Calculations on near-interface oxygen vacancy in a-HfO2/a-In3GaZn2O8 (d = 1.7 Å from interface 1 into a-In3GaZn2O8, first shell 1 Ga / 2 In / 1 Zn) with TASK (remark: one site in one model; shallow levels aren't counted; a nearby site is lower; a lower state of another sort isn't counted; a lower structure may be missing) yield an energetically favored charge state with the Fermi level at the top of the valence band of amorphous In3GaZn2O8 of 2 e and a stable defect charge for the Fermi level at the bottom of the conduction band of amorphous In3GaZn2O8 of 0.00 e.